1. Ca2SnO4 in I4/mmm, at 16 GPa: GGA-PBEsol (remark: doubtful: two programs disagree under PBEsol) stiffness matrix element C11 371.1 GPa, Poisson's ratio νH in the Hill approximation 0.314, polycrystalline P-wave velocity 7.861 km/s